Q: What does DFT-r2SCAN give for Ti₂AlB₆ (P6/mmm)?
A: The g(EF) is 0.16 per eV per atom.

Q: What does DFT-r2SCAN give for TiNb₃N₄ (Pm3̄m)?
A: The shear modulus of elasticity is 148 GPa, the Young's modulus is 383 GPa, the Poisson's ratio is 0.30, the ρ is 7.60 g cm⁻³, the bulk modulus −V(∂P/∂V) is 319 GPa and the universal elastic anisotropy index is 1.2.